Simulation summary

With PBEsol, we obtain for substitutional manganese on the aluminum site (Mn_{Al}) in zinc-blende AlSb (-1 charge state with 5 unpaired e⁻) (remark: its small supercell probably lowers the symmetry) a Mn self-force constant along the softest principal axis of 6.8 eV/Å², a Mn self-force constant in the principal direction of intermediate stiffness of 6.8 eV/Å² and an on-site force constant of Mn along the stiffest direction of 6.9 eV/Å².